PBE0-D3(BJ)//ωB97X-D3(BJ) run on the gas-phase dissociative electron attachment e⁻ + SiHF2I → SiF2I⁻ + H (remark: not checked against measurements) finished: thermochemical threshold at 0 K = 0.98 eV
PBE0-D3(BJ)//ωB97X-D3(BJ) run on gas-phase dissociative ionization e⁻ + GeMe2Et → GeMe2 + C2H5⁺ + 2 e⁻ (remark: not checked against measurements; a structure keeps a stray imaginary mode) finished: thermochemical threshold at 0 K = 10.10 eV
PBE0-D3(BJ)//ωB97X-D3(BJ) run on process CH2ClCH2Cl(g) + e⁻ → CH2ClCH2(g) + Cl⁺(g) + 2e⁻, parent molecule: 1,2-dichloroethane finished: thermochemical threshold at 0 K = 16.48 eV
PBE0-D3(BJ)//ωB97X-D3(BJ) run on gas-phase dissociative ionization e⁻ + pyridazine → C4H3N2⁺ (SMILES [c]1ccnnc1) + H + 2 e⁻ finished: thermochemical threshold at 0 K = 12.92 eV
r2SCAN-D4//ωB97X-D3(BJ) run on gas-phase dissociative ionization e⁻ + Zn(OH)(hfac) → Zn(hfac) + OH⁺ + 2 e⁻, hfac: hexafluoroacetylacetonato (remark: not checked against measurements) finished: thermochemical threshold at 0 K = 16.98 eV
CCSD(T)//ωB97X-D3(BJ) run on process SbHF2(g) + e⁻ → SbHF(g) + F⁺(g) + 2e⁻ (remark: not checked against measurements) finished: thermochemical threshold at 0 K = 22.03 eV
r2SCAN-D4//ωB97X-D3(BJ) run on dissociative electron capture by gaseous CoFCl to give CoCl + F⁻ (remark: not checked against measurements) finished: thermochemical threshold at 0 K = 1.78 eV
PBE0-D3(BJ)//ωB97X-D3(BJ) run on gas-phase ion-pair formation e⁻ + InMeEt → InMe⁺ + C2H5⁻ + e⁻ (remark: not checked against measurements) finished: thermochemical threshold at 0 K = 8.56 eV
B2GP-PLYP-D3(BJ)//ωB97X-D3(BJ) run on CHF2CF⁺ formation from gas-phase CHF2CHF (e⁻ + CHF2CHF → CHF2CF⁺ + H + 2e⁻), parent molecule: 1,2,2-trifluoroethyl radical (remark: not checked against measurements) finished: thermochemical threshold at 0 K = 14.07 eV
B2GP-PLYP-D3(BJ)//ωB97X-D3(BJ) run on gas-phase dissociative ionization e⁻ + OMCTS → C7H21O4Si4⁺ (SMILES C[Si]1O[Si](C)(C)O[Si](C)(C)O[Si](C)(C)O1) + CH3 + 2 e⁻, parent molecule: octamethylcyclotetrasiloxane (remark: not checked against measurements) finished: thermochemical threshold at 0 K = 9.51 eV
PBE0-D3(BJ)//ωB97X-D3(BJ) run on gas-phase dissociative electron attachment e⁻ + ZrCp2Me2 → ZrCp2Me + CH3⁻ (remark: not checked against measurements) finished: thermochemical threshold at 0 K = 2.60 eV
ωB97M-V//ωB97X-D3(BJ) run on MnO⁺ formation from gas-phase MnO2 (e⁻ + MnO2 → MnO⁺ + O + 2e⁻) (remark: not checked against measurements; unsure, as CCSD(T) disagrees; spin-contaminated) finished: thermochemical threshold at 0 K = 12.35 eV
ωB97M-V//ωB97X-D3(BJ) run on the gas-phase ion-pair formation e⁻ + P2H4 → PH2⁺ + PH2⁻ + e⁻, parent molecule: diphosphane (remark: not checked against measurements) finished: thermochemical threshold at 0 K = 10.91 eV
r2SCAN-D4//ωB97X-D3(BJ) run on MoCl3⁺ formation from gas-phase MoSCl3 (e⁻ + MoSCl3 → MoCl3⁺ + S + 2e⁻) (remark: not checked against measurements) finished: thermochemical threshold at 0 K = 13.10 eV
PBE0-D3(BJ)//ωB97X-D3(BJ) run on ionizing electron–CF3SF5 collision in the gas phase that yields the SF5 cation, a neutral CF3 fragment and 2 free electrons, parent molecule: trifluoromethylsulfur pentafluoride (remark: not checked against measurements) finished: thermochemical threshold at 0 K = 12.27 eV
ωB97M-V//ωB97X-D3(BJ) run on gas-phase dissociative electron attachment e⁻ + TeH(SiMe3) → TeH⁻ + SiMe3 (remark: not checked against measurements) finished: thermochemical threshold at 0 K = 0.97 eV
r2SCAN-D4//ωB97X-D3(BJ) run on gas-phase dissociative ionization e⁻ + AlCpCl → AlCl⁺ + Cp + 2 e⁻ (remark: not checked against measurements) finished: thermochemical threshold at 0 K = 10.80 eV
PBE0-D3(BJ)//ωB97X-D3(BJ) run on the gas-phase dissociative electron attachment e⁻ + WOCl4(NHMe2) → WOCl4⁻ + HNMe2 (remark: not checked against measurements) finished: thermochemical threshold at 0 K = -2.54 eV
PBE0-D3(BJ)//ωB97X-D3(BJ) run on the gas-phase dissociative ionization e⁻ + Ir(thd)(CO)2 → Ir(thd)(CO) + CO⁺ + 2 e⁻, thd: 2,2,6,6-tetramethyl-3,5-heptanedionato (remark: not checked against measurements) finished: thermochemical threshold at 0 K = 17.10 eV
r2SCAN-D4//ωB97X-D3(BJ) run on gas-phase dissociative electron attachment e⁻ + FeCpH(CO) → FeCp(CO) + H⁻ (remark: not checked against measurements) finished: thermochemical threshold at 0 K = 1.71 eV
r2SCAN-D4//ωB97X-D3(BJ) run on gas-phase dissociative electron attachment e⁻ + MoCl2(NMe2) → MoCl2⁻ + NMe2 (remark: not checked against measurements) finished: thermochemical threshold at 0 K = 0.95 eV
B2GP-PLYP-D3(BJ)//ωB97X-D3(BJ) run on electron-induced dipolar dissociation of gaseous CCl2I into Cl⁻ and CClI⁺ (remark: not checked against measurements) finished: thermochemical threshold at 0 K = 7.95 eV
r2SCAN-D4//ωB97X-D3(BJ) run on gas-phase dissociative electron attachment e⁻ + Hf(OtBu)3 → Hf(OtBu)2⁻ + OtBu (remark: not checked against measurements) finished: thermochemical threshold at 0 K = 4.81 eV
ωB97M-V//ωB97X-D3(BJ) run on gas-phase dissociative ionization e⁻ + pyridazine → C4H3N2 (SMILES [c]1ccnnc1) + H⁺ + 2 e⁻ finished: thermochemical threshold at 0 K = 18.27 eV